{"formula": "Br6CdSn", "case": "atomically thin sheet", "xc": "GGA-PBE", "theoretical electronic band gap [eV]": 2.0}
{"formula": "CuAu-ordered AlGaN2", "case": "+3% isotropic strain within the (110) plane", "xc": "GGA-PBEsol", "theoretical electronic band gap [eV]": 2.4}
{"formula": "zinc-blende cadmium monosulfide", "case": "-0.5% isotropic strain within the (001) plane", "xc": "HSE06 hybrid DFT", "theoretical electronic band gap [eV]": 1.8, "expt.": "unstrained CdS (sphalerite, F-43m): band gap = 2.42 eV (298 K)"}
{"formula": "GeN4Si2", "sg": "Imma", "case": "-0.8% isotropic strain within the (001) plane", "xc": "HSE06@PBE", "theoretical electronic band gap [eV]": 3.2}
{"formula": "Cs2YAgF6", "sg": "Fm-3m", "case": "+3% biaxial strain in the (110) plane", "xc": "HSE06@PBE", "theoretical electronic band gap [eV]": 5.3}
{"formula": "InGa2AlO6", "sg": "Cm", "xc": "mBJ", "theoretical electronic band gap [eV]": 3.9}
{"formula": "CrN5Ti4", "sg": "I4/m", "xc": "HSE06 hybrid DFT", "theoretical electronic band gap [eV]": 0.0}
{"formula": "F12Li4PdPt", "sg": "R-3m", "xc": "PBE0@PBE", "theoretical electronic band gap [eV]": 4.5}